Simulation summary

formula	space group	case	theory	remark	result
TaSTe	F-43m	-	revPBE	doubtful	density of states within about 0.4 eV of the Fermi level 0.657 states/eV per atom
Al2B4N5P	Cm, monoclinic	-	rev-vdW-DF2	-	density of states within about 0.4 eV of the Fermi level 0.092 states/eV per atom
WReS2Te2	Pmn21, orthorhombic	-	DFT-LDA	-	density of states within about 0.4 eV of the Fermi level 0.306 states/eV per atom
Sn2Si6C7Ge	P3m1	-3% biaxial strain in the (0001) plane, other dimensions held	DFT (PBEsol)	-	density of states within about 0.4 eV of the Fermi level 0.137 states/eV per atom; energy relative to the unstrained cell 29.97 meV/atom; mean in-plane stress, positive in tension -13.42 GPa
Hf2Zr3VN6	C2, monoclinic	uniaxial strain ∥ [010]: +3%	r2SCAN meta-GGA	-	density of states within about 0.4 eV of the Fermi level 0.354 states/eV per atom; energy relative to the unstrained cell 10.05 meV/atom; uniaxial stress, positive in tension 9.452 GPa
HfZr2MoB8	Pmmm	-	DFT (PBE)	-	density of states within about 0.4 eV of the Fermi level 0.246 states/eV per atom
ReMoO6	P4212, tetragonal	lattice fixed to that of WMoO6	DFT (PBEsol)	-	density of states within about 0.4 eV of the Fermi level 0.220 states/eV per atom
ordered WTiSe0.5S0.5Te3	Pm, monoclinic	-0.75% (001) biaxial strain	DFT (PBEsol)	-	density of states within about 0.4 eV of the Fermi level 0.481 states/eV per atom
GdFe4Al8	I4/mmm	-2.4% biaxial strain in the (001) plane	r2SCAN meta-GGA	-	density of states within about 0.4 eV of the Fermi level 0.471 states/eV per atom; spin polarisation near the Fermi level -37.96 %; largest spin moment on one atom 6.960 μB
BaHfNi4Al6	P6/mmm, hexagonal	uniaxial strain ∥ [1-100]: -3%	LDA (VWN)	-	density of states within about 0.4 eV of the Fermi level 0.557 states/eV per atom
CrMoN2	P-3m1	P-3m1 order with 25% unlike pairs	DFT-LDA	doubtful: the cells may differ in a second way, such as a distortion that only some of them made, so their differences needn't come from the stated change	density of states within about 0.4 eV of the Fermi level 0.650 states/eV per atom; energy relative to the Cc order -16.50 meV/atom
GaInBAs3	P63mc, hexagonal	-	PBE+D3(BJ)	-	density of states within about 0.4 eV of the Fermi level 0.401 states/eV per atom
Sc2Bi2AsCl	P3m1, trigonal	lattice fixed to that of Lu2Bi2AsCl	PBE+D3(BJ)	-	density of states within about 0.4 eV of the Fermi level 0.774 states/eV per atom
Nb4CS3	P3m1, trigonal	-	r2SCAN meta-GGA	-	density of states within about 0.4 eV of the Fermi level 0.610 states/eV per atom
WVO4	Pc	on the lattice of TiVO4	WC	doubtful: the average over energy may be far from the value at the Fermi level itself, and can even change the other way	density of states within about 0.4 eV of the Fermi level 0.422 states/eV per atom
ThCoGa4	Cmcm, orthorhombic	uniaxial strain ∥ [001]: -4.5%	DFT (PBEsol)	doubtful: the k-mesh, or the interpolation on it, may be too coarse	density of states within about 0.4 eV of the Fermi level 0.419 states/eV per atom
VW2NbS8	Pmm2, orthorhombic	-1.5% (010) biaxial strain	PBE+D3(BJ)	doubtful	density of states within about 0.4 eV of the Fermi level 0.443 states/eV per atom; largest spin moment on one atom 0.001 μB; spin polarisation near the Fermi level -1.50 %
Ta3CrC2	P63/mmc	-	AM05	-	density of states within about 0.4 eV of the Fermi level 0.602 states/eV per atom
NbW2IrO8	Cmmm, orthorhombic	-	DFT (PBE)	doubtful	density of states within about 0.4 eV of the Fermi level 0.483 states/eV per atom
Fe3SSe2	P3m1, trigonal	-	DFT (PBE)	-	density of states within about 0.4 eV of the Fermi level 1.104 states/eV per atom; spin polarisation near the Fermi level -33.44 %; largest spin moment on one atom 2.768 μB
Zr4Co7Ge6	Im-3m, cubic	uniaxial strain ∥ [001]: -1.5%	DFT (PBE)	-	density of states within about 0.4 eV of the Fermi level 0.541 states/eV per atom; energy relative to the unstrained cell 2.311 meV/atom; uniaxial stress, positive in tension -3.420 GPa
Mo3Si5C8	P3m1, trigonal	+0.75% (0001) biaxial strain	DFT (PBEsol)	-	density of states within about 0.4 eV of the Fermi level 0.414 states/eV per atom
AlPN2	P3m1, trigonal	lattice fixed to that of AlBN2	rev-vdW-DF2	-	density of states within about 0.4 eV of the Fermi level 0.185 states/eV per atom
BaTiIr6Si4	P6/mmm	-	DFT (PBE)	doubtful	density of states within about 0.4 eV of the Fermi level 0.604 states/eV per atom